First-principles data

B3 aluminium arsenide, Te replacing As adjacent to the Al vacancy, charge -2, atom: As with 3 Al at 2.40 to 2.41 Å, 2.3 Å from the defect by HSE06 ΔSCF on r2SCAN geometries (remark: such values missed their lab check; one k-point can split like atoms by about 0.3 eV) → As 3d core-level binding energy shift from the defect-free crystal -1.48 eV